Calculated properties

Formula; Case; Method; Remark; Result
decomposition of surface-bound O₃ to surface-bound O₂ and O on Ir(211) with 1.8 coadsorbed CH₂CHCH₂ per nm²; supercell area of 1.09 nm²; rev-vdW-DF2; "this method missed its lab check on clean surfaces' barriers; a stray imaginary mode, so a lower structure may lie near; an adsorbed state may be short-lived; it may split as it lands; no saddle, as the path falls straight to the products"; barrier along the proposed path, relative to the adsorbed reactant 0.00 eV
reaction MoH2(EtCp)2* → MoH2(EtCp)* + (EtCp)* on Mo(110) precovered with 9.1 CO per nm²; supercell area of 1.75 nm²; rev-vdW-DF2; "this method missed its lab check on clean surfaces' barriers; an adsorbate's ring lies on the surface, and has nearly left its metal; an adsorbed state may be short-lived; the barrier may be far too high, as the path may not begin at the reactant's lowest pose; the barrier may be far too high, as the top wasn't joined to the reactant; no saddle, as the path falls straight to the products"; barrier along the proposed path, relative to the adsorbed reactant 0.99 eV
the reaction Cu(acac)2* → Cu(acac)* + acac* on Al/Cu-terminated θ-CuAl2(101); acac: acetylacetonate; r2SCAN+rVV10//rev-vdW-DF2; "the same calculation in rev-vdW-DF2 missed its lab check; it probably has a faster way to split; no saddle was found on the path; further bonds break past the saddle"; "barrier along the proposed path, relative to the adsorbed reactant 0.00 eV; apparent activation energy along the proposed path, relative to the reactant in the gas phase -4.61 eV"
SiH₃N(CH₃)₂* → SiH₂N(CH₃)₂* + H* on Co-precovered, Si-terminated CoSi₂(111) (5.4 Co/nm²); supercell area of 1.12 nm²; rev-vdW-DF2; "this method missed its lab check on clean surfaces' barriers; an adsorbed state may be short-lived; it may split as it lands; no saddle was found on the path"; barrier along the proposed path, relative to the adsorbed reactant 0.00 eV
reaction Ru(Me-amd)2(CO)2* → Ru(Me-amd)2(CO)* + CO* on Ru(0001) precovered with 1.9 Me-amd per nm²; 1.59 nm² cell, Me-amd: N,N'-dimethylacetamidinate; r2SCAN+rVV10//rev-vdW-DF2; "the same calculation in rev-vdW-DF2 missed its lab check on clean surfaces' barriers; no saddle, as the path falls straight to the products"; "barrier along the proposed path, relative to the adsorbed reactant 0.03 eV; apparent activation energy along the proposed path, relative to the reactant in the gas phase -4.21 eV"
reaction Sc(Me-amd)Cp2* → Sc(cyclo[CCHCHCHCH])(Me-amd)(Cp)* + H* on Al/Sc-terminated Al3Sc(111) precovered with 10.3 Sc per nm²; 2.03 nm² cell, Me-amd: N,N'-dimethylacetamidinate; r2SCAN+rVV10//rev-vdW-DF2; "the same calculation in rev-vdW-DF2 missed its lab check on clean surfaces' barriers; may include the slab's own magnetism; the program warned about an electronic state; an adsorbate's ring lies on the surface, and has nearly left its metal; an adsorbed state may be short-lived; it may split as it lands; the barrier may be far too high, as the path may not begin at the reactant's lowest pose; the surface itself rearranges; the barrier may be far too high, as the top wasn't joined to the reactant; no saddle, as the path falls straight to the products"; barrier along the proposed path, relative to the adsorbed reactant 0.14 eV
the reaction Ni(acac)2* → Ni(acac)* + acac* on Al/Ni-terminated NiAl(110) precovered with 1.8 CH3CH(CH2)CH3 per nm²; 1.64 nm² cell, acac: acetylacetonate; r2SCAN+rVV10//rev-vdW-DF2; "the same calculation in rev-vdW-DF2 missed its lab check on clean surfaces' barriers; the barrier may be far too high, as the top wasn't joined to the reactant; no saddle, as the path falls straight to the products"; "barrier along the proposed path, relative to the adsorbed reactant 0.70 eV; apparent activation energy along the proposed path, relative to the reactant in the gas phase -1.74 eV"
hydrogen loss from adsorbed SiHCl (SiHCl* → SiCl* + H*) on the Mo/Si-terminated (110) slab of tetragonal MoSi₂; -; r2SCAN+rVV10//rev-vdW-DF2; "the same calculation in rev-vdW-DF2 missed its lab check; no saddle was found on the path; the top lies below the separated reactants or products"; barrier along the proposed path, relative to the adsorbed reactant 0.07 eV
reaction Ni(dmap)* → Ni* + dmap* on Ni(111); dmap: 1-dimethylamino-2-propoxide; optB88-vdW//rev-vdW-DF2; "the same calculation in rev-vdW-DF2 missed its lab check; no saddle, as the path falls straight to the products"; barrier along the proposed path, relative to the adsorbed reactant 0.56 eV
SiH₂I₂* → SiHI₂* + H* step on Si-terminated TaSi₂(10-12) at a N(CH₃)₂ precoverage of 3.9 nm⁻²; supercell area of 1.53 nm²; r2SCAN+rVV10//rev-vdW-DF2; "the same calculation in rev-vdW-DF2 missed its lab check on clean surfaces' barriers; an adsorbed state may be short-lived; it may split as it lands; the layer rearranges into a higher form than its reference, and a lower one may exist; the barrier may be far too high, as the top wasn't joined to the reactant; no saddle, as the path falls straight to the products"; barrier along the proposed path, relative to the adsorbed reactant 0.58 eV